Computed values

## interstitially dissolved N in the subsurface region of NiSi(010) terminated by Ni and Si, axes b < a < c, N adlayer of 5.2 atoms/nm² (3 per cell), minimum-energy site ≤ 2.15 Å deep for the most weakly bound atom, with the rest left on the surface
rev-vdW-DF2 results
N vibrational frequency (lowest of three modes, frozen lattice): 399 1/cm
middle of three vibrational eigenfrequencies with only the N atom free to move: 621 1/cm
highest of the three N normal-mode frequencies in a rigid host: 774 1/cm